Calculated properties

SiN(C(CH3)(NCH3))(CH3)* → Me-amd* + Si* on Ru(10-15), Me-amd: N,N'-dimethylacetamidinate by harmonic transition-state theory on optB88-vdW//rev-vdW-DF2 (remark: the same calculation in rev-vdW-DF2 missed its lab check on barriers) → 200 °C forward rate constant, log10(k/s⁻¹) 8.0, 300 °C forward rate constant, log10(k/s⁻¹) 8.8, 400 °C forward rate constant, log10(k/s⁻¹) 9.4, log10 of the reverse rate constant in s⁻¹ at 300 °C, per site at unit coverages 4.3
elementary step Ta(CH3)3Cl2* + AlI2* → Ta(CH3)3Cl* + AlClI2* on Al-terminated Al3Ta(110) by harmonic transition-state theory on r²SCAN+rVV10//rev-vdW-DF2 (remark: the same calculation in rev-vdW-DF2 missed its lab check on barriers; an adsorbed state has a lower form, perhaps behind a barrier; only an estimate, as no saddle converged) → log10 of the forward rate constant in s⁻¹ at 200 °C, per site at unit coverages 10.0, log10 of the forward rate constant in s⁻¹ at 300 °C, per site at unit coverages 10.6, log10 of the forward rate constant in s⁻¹ at 400 °C, per site at unit coverages 10.9
surface dissociation step CNH* + * → CN* + H* on Co/Si-terminated CoSi2(110) by harmonic transition-state theory on r²SCAN+rVV10//rev-vdW-DF2 (remark: the same calculation in rev-vdW-DF2 missed its lab check on barriers) → 200 °C forward rate constant, log10(k/s⁻¹) 7.0, 300 °C forward rate constant, log10(k/s⁻¹) 7.9, 400 °C forward rate constant, log10(k/s⁻¹) 8.6, log10 of the reverse rate constant in s⁻¹ at 300 °C, per site at unit coverages 6.9
bond scission of adsorbed CH3NC(CH3)NCH that gives CH3NC(CH3)NC* and H* on rhodium (111) by harmonic transition-state theory on optB88-vdW//rev-vdW-DF2 (remark: the same calculation in rev-vdW-DF2 missed its lab check on barriers; no saddle, as the path falls straight to the products) → 200 °C forward rate constant, log10(k/s⁻¹) 7.9, 300 °C forward rate constant, log10(k/s⁻¹) 8.8, 400 °C forward rate constant, log10(k/s⁻¹) 9.5, log10 of the reverse rate constant in s⁻¹ at 300 °C, per site at unit coverages 5.7